The (110) surface of Ca3Ni2O7 (Cmc21) (ending in O (out of CaO) over Ca (out of CaO) and O) was studied in DFT-r2SCAN, where its surface energy equals 1.3 J/m2.
Within DFT-HSE06, a Se-site vacancy (VSe) in tetragonal ordered Cd0.25Zn0.75Se (P-4m2, no. 115) (Wyckoff position 2g (0, 0.5, 0.14)) (remark: further charges may be stable) is found to have a transition level above valence band (+2/0) of 0.86 eV and a transition level below conduction band (+2/0) of 1.25 eV.
a (101)-oriented tetragonal Ba7Bi3O2 surface (I4/mmm, no. 139) (top layer Ba, then Bi) was studied in r2SCAN+rVV10, where its work function equals 2.0 eV.
A Ni-on-Al substitution (NiAl) in monoclinic Ca3Al2P4 (C2/c, no. 15) was studied in r2SCAN with HSE06 band edges, where its zero phonon line (hole capture at charge -2) equals 1.22 eV, its relaxation energy (hole capture at charge -2) equals 0.26 eV, its mean phonon energy (hole capture at charge -2) equals 28 meV, its lower bound on the Huang Rhys factor (hole capture at charge -2) equals 9.3, its classical barrier to nonradiative capture (hole capture at charge -2) equals 0.89 eV and its emission peak if radiative (hole capture at charge -2) equals 0.96 eV.